Compound	Symmetry	Functional	Result
BaPt3GaSi	Cmcm	r2SCAN	wavelength of the dip in reflectivity 500 nm; reflectivity at the dip 38 %
tetragonal Pd2Si2Yb	I4/mmm, no. 139	r2SCAN	V_zz at the Pd nucleus 0.89 ×10²¹ V/m²; asymmetry parameter of the electric field gradient at Pd 0.00; magnitude of the Pd quadrupole coupling constant 14.1 MHz; highest-frequency Pd NQR line 4.24 MHz; V_zz at the Si nucleus 0.69 ×10²¹ V/m²; asymmetry parameter of the electric field gradient at Si 0.00
rhombohedral Cs2NpO12Pa3	R-3m, no. 166	r²SCAN shifted to the HSE06 gap + spin-orbit coupling	long-wavelength limit of the optical refractive index n_∞ 1.93; ε_∞ 3.73; n(589 nm) 2.00; double refraction at long wavelengths 0.001; birefringence at a wavelength of 589 nm 0.018; direct absorption onset at α = 1 μm⁻¹ 2.56 eV
WFeB	Pnma	r2SCAN	magnitude of the B quadrupole coupling constant 0.187 MHz; highest-frequency B NQR line 0.104 MHz
triclinic C8H10F3N3O3	P-1, no. 2	r²SCAN+rVV10	ratio of bulk modulus to shear modulus 2.88; P-wave velocity V_P 3.46 km/s; shear sound velocity 1.69 km/s; mean acoustic wave velocity 1.90 km/s; θ_Debye 267 K; minimum phonon thermal conductivity 0.85 W m⁻¹ K⁻¹
monoclinic CuGa2Zr2	C2/m, no. 12	r2SCAN	real part of the dielectric function at 633 nm 0.86; Im(ε) at 633 nm 16
HgCdO2	C2/m	r2SCAN	bandgap (r2SCAN, SOC not included) 0.95 eV
monoclinic RuSi2Y2	C2/m, no. 12	r2SCAN	mean Y Bader volume 16.1 Å^3; mean Ru Bader volume 22.2 Å^3; mean Si Bader volume 22.2 Å^3